{"formula": "gas-phase reaction dmbd → CH3C(CH2)C(CH2)CH2 + H", "case": "dmbd: 2,3-dimethylbutadiene", "xc": "PBE0-D3(BJ)", "remark": "not checked against measurements", "reaction enthalpy ΔrH at T = 298 K [kJ mol⁻¹]": 363.5, "entropy of reaction at 298 K and 1 bar [J/(mol K)]": 131}
{"formula": "protonolysis reaction RhCl(CO)2(g) + CH3OH(g) → Rh(CH3O)(CO)2(g) + HCl(g)", "xc": "PW6B95-D3(BJ)//ωB97X-D3(BJ)", "remark": "the same calculation in ωB97M-V missed its lab check on transition metals' reaction enthalpies", "enthalpy change of the reaction at 298 K [kJ mol⁻¹]": 79.1}